Q: What does r2SCAN+rVV10 give for the reaction Si-O + CH3OH → Si-OCH3 + H-O of one molecule with one Si-O bond in a-Si₂N₂O (at a typical Si–O–Si linkage of 114°, breaking bond 1.64 Å, target Si bonded to 1 O and 3 N, leaving O to 2 Si) (remark: not checked against measurements; a learned potential made the glass; other bonds change too)?
A: The reactant complex energy with respect to the isolated molecule and the empty glass is 1.48 eV.

Task: estimate the LAK on r2SCAN geometries result for an O atom (bonded to 2 In and 1 Ga; 3.78 Å from the defect) at interstitial H (charge +1; as a hydroxyl; nearest metals In at 2.6 Å, In at 2.6 Å, Ga at 2.6 Å, Ga at 2.7 Å and In at 3.0 Å) in amorphous oxide with a metal composition of In:Ga:Zn = 3:2:1 (remark: such values missed their lab check; a learned potential made the glass; the sign means little, as η is near 1).
Answer: ¹⁷O NMR quadrupolar coupling parameter C_Q -3.35 MHz